{"formula": "cubic perovskite MoBaO₃", "sg": "Pm3̄m", "case": "K(Ba) defect, 25% K-doped", "xc": "optB88-vdW", "density of states within about 0.4 eV of the Fermi energy [states/eV per atom]": 0.372}
{"formula": "RhTi₂", "sg": "I4/mmm", "case": "Ta(Rh) defect, substitution level 1/9", "xc": "r²SCAN+SOC", "density of states within about 0.4 eV of the Fermi energy [states/eV per atom]": 0.853}
{"formula": "AlGaInSb₃", "sg": "P3m1", "case": "Hg(In) defect (site 1 of 2), substitution level 1/6", "xc": "PET-MAD-S 1.6 (machine-learned potential)", "ΔE_sub [eV]": 0.83}
{"formula": "InZnZr₄", "sg": "C2/m", "xc": "r²SCAN+SOC", "remark": "doubtful: it includes the strain energy of another functional's geometry", "ΔE_f [eV per atom]": -0.23}
{"formula": "(110)-oriented AlFe₄Hf₅ surface", "sg": "P4/mmm", "case": "t_film = 8.8 Å", "xc": "GGA-PBEsol", "work function Φ [eV]": 4.36}
{"formula": "Hf3Ru2Pd", "sg": "P4/mmm", "case": "(101) surface, 12.1 Å film", "xc": "r²SCAN", "average nearest-neighbor distance [Å]": 2.700, "distance between the top and bottom atomic planes of the slab [Å]": 10.77, "minimum nearest-neighbour distance [Å]": 2.564}
{"formula": "ordered Hf₀.₇₅Zr₀.₂₅Se₀.₇₅Te₁.₂₅", "sg": "P3m1", "case": "I(Te) defect (site 1 of 5), substitution level 1/20", "xc": "MS0", "density of states within about 0.4 eV of the Fermi energy [states/eV per atom]": 0.254}
{"formula": "Mg2SeTe", "sg": "I-42d", "case": "(110) surface, 17.5 Å film", "xc": "optB86b-vdW", "valence band maximum below the vacuum level [eV]": 6.03}
{"formula": "PbC2N2S2", "sg": "C2/c", "case": "neutral C vacancy, 28-atom cell", "xc": "HISS", "calculated largest energy gap near the Fermi level [eV]": 2.629, "calculated energy of the lowest unoccupied state relative to the highest occupied state [eV]": 2.629, "net spin magnetic moment per cell [μB]": 2, "largest local magnetic moment (spin contribution) [μB]": 0.576}
{"formula": "Al₅NiY", "sg": "P4/mmm", "case": "Sc(Y) defect, substitution level 1/4", "xc": "r²SCAN", "length of lattice vector a [Å]": 4.180, "unit cell dimension c [Å]": 6.762, "average bond length at the dopant site (12 nearest neighbors) [Å]": 2.912, "ΔV/V (per-atom volumes) [%]": -1.577}
{"formula": "Nb3W3Mo2", "sg": "R-3m", "case": "neutral Mo vacancy, 32-atom cell", "xc": "r²SCAN", "remark": "doubtful: the average over energy may be far from the value at the Fermi level itself, and can even change the other way", "density of states within about 0.4 eV of the Fermi energy [states/eV per atom]": 0.638}
{"formula": "(100)-oriented InAg₂ surface", "sg": "Pnma", "case": "t_film = 11.9 Å", "xc": "optPBE-vdW", "remark": "doubtful", "density of states within about 0.2 eV of the Fermi energy [states/eV per atom]": 0.363}
{"formula": "Co₂BaS₃", "sg": "Cmcm", "case": "Br(S) defect (4-fold site), substitution level 1/12", "xc": "HISS", "net spin magnetic moment per cell [μB]": 23, "largest local magnetic moment (spin contribution) [μB]": 2.478}
{"formula": "(100)-oriented MgK₂GeS₄ surface", "sg": "I4̄2m", "case": "t_film = 3.8 Å", "xc": "mBEEF", "valence band maximum below the vacuum level [eV]": 6.31}
{"formula": "NbTi₂HfN₄", "sg": "P4mm", "case": "Fe(Ti) defect (site 1 of 2), substitution level 1/8", "xc": "v2-sregTM", "density of states within about 0.4 eV of the Fermi energy [states/eV per atom]": 0.405, "spin polarisation of the electronic states near the Fermi level [%]": -5.24, "net spin magnetic moment per cell [μB]": 3.186, "largest local magnetic moment (spin contribution) [μB]": 3.063}
{"formula": "(001)-oriented Ti₂CoS₄ surface", "sg": "C2/m", "case": "t_film = 15.3 Å", "xc": "r²SCAN", "average nearest-neighbor distance [Å]": 2.309, "distance between the top and bottom atomic planes of the slab [Å]": 14.83, "minimum nearest-neighbour distance [Å]": 2.204}